Calculated properties

DFT-PBEsol gives silicon substituting for platinum in fluorite-type PtAl2 (Fm-3m, No. 225) (1 in 8) a ΔE_sub of 1.83 eV.

DFT-HSE06 gives tin substituting for palladium in Pd3Te8 (R-3, No. 148) (1 in 9) a ΔE_sub of 1.39 eV.

DFT-r2SCAN predicts that scandium substituting for calcium in Ca2Pt3CuGa4 (P-4m2, No. 115) (1 in 8) has a ΔE_sub of 0.35 eV.

DFT-HSE06 gives lithium substituting for magnesium in MgZn2S2Te (Imm2, No. 44) (1 in 5) (remark: doubtful: it includes the strain energy of another functional's geometry) a ΔE_sub of 0.85 eV.